Computed values

formula & system & method & zero point energy (ZPE) [eV] \\
\hline
gaseous ClNO2⁺ & doublet, in loosely held pieces, cation of: nitryl chloride & ωB97X-D3(BJ) & 0.341 \\
gaseous Al(O)H & name: hydridooxoaluminium & ωB97X-D3(BJ) & 0.251 \\